Calculated properties

harmonic transition-state theory on r2SCAN+rVV10//rev-vdW-DF2 gives SiFCH3(ads) → SiCH3(ads) + F(ads) on the Ru(0001) surface (remark: the same calculation in rev-vdW-DF2 missed its lab check on barriers) a log10(k_f/s⁻¹) at 200 °C of 4.2, a log10(k_f/s⁻¹) at 300 °C of 5.7, a log10(k_f/s⁻¹) at 400 °C of 6.7 and a log10 of the backward rate constant in site⁻¹ s⁻¹ at 300 °C and unit coverages of 9.1.
harmonic transition-state theory on optB88-vdW//rev-vdW-DF2 predicts that the reaction MoOF4* + BH2* → MoOF3* + BH2F* on Mo(110) (remark: the same calculation in rev-vdW-DF2 missed its lab check on barriers) has a log10 of the forward rate coefficient in s⁻¹ per surface site at 200 °C, for unit coverages of the reactants of 3.2, a log10 of the forward rate coefficient in s⁻¹ per surface site at 300 °C, for unit coverages of the reactants of 4.9, a log10 of the forward rate coefficient in s⁻¹ per surface site at 400 °C, for unit coverages of the reactants of 6.1 and a log10 of the backward rate constant in site⁻¹ s⁻¹ at 300 °C and unit coverages of 2.4.